{"formula": "amorphous TiO2 with 4.1 OH per nm²", "case": "reaction O-[C3H9Si]* + Ti(NMe2)4 → O-Ti(NMe2)3* + [C3H9Si]NMe2 (Ti(NMe2)4 = tetrakis(dimethylamido)titanium) at a full inhibitor layer of (dimethylamino)trimethylsilane (bound by SiMe3(NMe2) + H* → SiC3H9* + C2H7N; 3.4 per nm²), 1.46 nm² cell", "xc": "optB88-vdW//r²SCAN+rVV10", "remark": "not checked against measurements; an unconfirmed saddle; one patch of a glass that a learned potential made", "transition-state level, with the zero of energy at the separated reactants [eV]": 1.34, "energy barrier with respect to the adsorbed state [eV]": 2.24}
{"formula": "amorphous Al2O3 with 7.2 OH per nm²", "case": "reaction O-H* + Ru(EtCp)2 → O-Ru(EtCp)* + EtCpH (Ru(EtCp)2 = bis(ethylcyclopentadienyl)ruthenium) at a full inhibitor layer of aniline (bound by aniline + OH* → C6H6N* + H2O; 4.5 per nm²), less one molecule per cell,, 1.11 nm² cell", "xc": "rev-vdW-DF2//r²SCAN+rVV10", "remark": "not checked against measurements; a surface atom is drawn up, over an unknown barrier; from a constrained structure, not a true saddle; one patch of a glass that a learned potential made; the slab has a lower form", "transition-state level, with the zero of energy at the separated reactants [eV]": 3.91, "ΔE‡ shift of the TS level by the inhibitor (inhibited − uninhibited, best site on each) [eV]": 2.97}